| Formula | Space group | Case | Theory | Remark | Result |
|---|---|---|---|---|---|
| SrMgZn2Ge2 | P-3m1, trigonal | -1.6% isotropic strain within the (0001) plane | HSE06 | - | lowest zone-center optical phonon frequency (negative if imaginary) 54.86 1/cm |
| beryllium sulphide (BeS) | P-3m1, trigonal | at the lattice parameters of BeSe | optB86b-vdW | without LO-TO splitting | ω_max(Γ) 505 1/cm |
| Zn2CdHg3O6 | P1, triclinic | - | HSE06 | doubtful: it includes the strain energy of another functional's geometry | ΔH_mix relative to ZnCd2O3 (Cc) and ZnHg2O3 (Cc) -0.014 meV per atom |
| PdAuZn | Cm | -0.75% biaxial strain in the (001) plane | PBEsol | - | cell volume per atom 14.9 Å³/atom |
| CrCu5 | Cmmm, orthorhombic | - | MACE-MPA-0 (machine-learned potential) | not the ground state; without LO-TO splitting | ω_max(Γ) 238 1/cm |
| BAl3PSb3 | R3m, rhombohedral | - | HSE06 | - | cell volume per atom 24.9 Å³/atom |
| Ni3In2Sn | P6/mmm, hexagonal | - | SevenNet-0 (machine-learned potential) | - | GH 25.84 GPa; Hill-averaged Young's modulus 72.01 GPa; elastic constant C11 153.7 GPa; elastic constant C12 106.2 GPa; elastic constant C13 84.93 GPa; elastic constant C33 155.5 GPa |
| CoMoN2 | P63mc, hexagonal | - | PBEsol | - | cell volume per atom 9.6 Å³/atom |
| WTi2Al | P42/mmc, tetragonal | - | PET-OMAD-S (machine-learned potential) | - | ΔEf -0.17 eV/atom |
| BeHgZn2S4 | R3m, rhombohedral | - | PBEsol | - | elastic constant C13 50.21 GPa; elastic constant C33 158.3 GPa; elastic constant C44 27.27 GPa; Poisson's ratio (Hill) 0.322; longitudinal wave speed cL in a polycrystal 4.777 km/s; transverse elastic wave velocity in the polycrystal 2.449 km/s |
| Cs4TlCl5 | I4, tetragonal | - | PBEsol | without LO-TO splitting | ω_max(Γ) 124 1/cm |
| MgLaAg2Hg2 | P-3m1, trigonal | - | r²SCAN+D3(BJ) | - | cell volume per atom 22.7 Å³/atom |
| Ca2BiTaO6 | R-3, rhombohedral | - | SevenNet-0 (machine-learned potential) | - | cell volume per atom 14.5 Å³/atom |
| LuCoC2 | Amm2, orthorhombic | shear strain of +0.75% between the [001] and [010] directions | HSE06 | doubtful: the differences between the cells may be largely numerical noise or rounding; without LO-TO splitting | ω_max(Γ) 1384 1/cm |
| Hg7S5Te2 | R3m, rhombohedral | - | r²SCAN | without LO-TO splitting | ω_max(Γ) 273 1/cm |
| ordered Sc0.2Ga0.4Al0.4N | R3m, rhombohedral | +0.5% isotropic strain within the (0001) plane | evGW0@r²SCAN | - | computed lowest direct band-gap energy E_dir 3.914 eV |
| Sn2BO3Br | P321, trigonal | - | PBEsol | - | lowest zone-center optical phonon frequency (negative if imaginary) 67.36 1/cm; direction-averaged optical dielectric constant 5.179; average lattice thermal conductivity at room temperature 1.184 W/(m K); basal-plane (⊥ c) lattice thermal conductivity at room temperature 1.356 W/(m K); c-axis phonon thermal conductivity κph at room temperature 0.839 W/(m K); isotopically pure lattice thermal conductivity κ_pure at room temperature, averaged over x, y and z 1.220 W/(m K) |
| LaPt2Ge2 | I4/mmm, tetragonal | - | HSE12 | without LO-TO splitting | ω_max(Γ) 227 1/cm |
| In3Au6BiSb2 | P1 | - | PBEsol | - | DOS within ~0.4 eV of EF 0.376 states/eV per atom; frequency of the highest optical mode at Γ in the computed cell 138.5 1/cm; ΔH_mix relative to InAu2Sb (Pm) and InAu2Bi (Pm) 2.051 meV per atom |
| Zn5NiO6 | C2/m, monoclinic | shear strain of +4.5% between the [100] and [010] directions | HSE06 | - | net magnetic moment μ 0.17 Bohr magnetons per atom |
| Sc2TiPtN | P4/mmm, tetragonal | - | PET-OMat-S (machine-learned potential) | without LO-TO splitting | ω_max(Γ) 575 1/cm |
| Cd6ZnS7 | R3m, rhombohedral | - | PET-OMat-S (machine-learned potential) | - | B0 55 GPa |
| RbCu2VS4 | Ama2, orthorhombic | - | PBEsol | without LO-TO splitting | ω_max(Γ) 484 1/cm |
| TiIrCu4 | F-43m, cubic | - | PBEsol | - | unscreened plasma energy averaged over polarisation directions 3.214 eV; orientation-averaged ρλ product 11.17 10⁻¹⁶ Ω m²; Poisson's ratio (Hill) 0.337; longitudinal wave speed cL in a polycrystal 5.243 km/s; transverse elastic wave velocity in the polycrystal 2.598 km/s; elastic-constant Debye temperature TD 376.1 K |
| WMo2CoRu | Fmm2 | - | SevenNet-l3i5 (machine-learned potential) | - | frequency of the highest optical mode at Γ in the computed cell 216.4 1/cm |
| Sc2InYN4 | Cmmm | - | PBEsol | - | cell volume per atom 12.3 Å³/atom |
| Hf3Ge3N8 | R-3m | +3% biaxial strain in the (11-20) plane | OFR2 | - | elastic strain energy 24.58 meV per atom; ⟨σ∥⟩ (tension positive) 11.24 GPa |
| V4AuSiC2 | P-6m2, hexagonal | - | PET-MAD-S 1.6 (machine-learned potential) | - | B0 192 GPa |
| Y2Ag3 | I4/mmm | - | SevenNet-0 (machine-learned potential) | - | ΔEf -0.34 eV/atom |
| BaAu2Te2 | P-3m1, trigonal | - | PET-MAD-S 1.6 (machine-learned potential) | doubtful: it includes the strain energy of another functional's geometry | ΔEf -0.80 eV/atom |
| TiNi5Sb | P4/mmm, tetragonal | at the lattice parameters of TiPd5Sb | r²SCAN | - | average nearest-neighbor distance ⟨dNN⟩ 2.646 Å; avg. 1NN shell distance (Ni site) 2.719 Å |
| ScCuIn | P63/mmc, hexagonal | - | MACE-MPA-0 (machine-learned potential) | - | GH 41.85 GPa; Hill-averaged Young's modulus 105.8 GPa; elastic constant C11 151.9 GPa; elastic constant C12 63.13 GPa; elastic constant C13 37.21 GPa; elastic constant C33 110.0 GPa |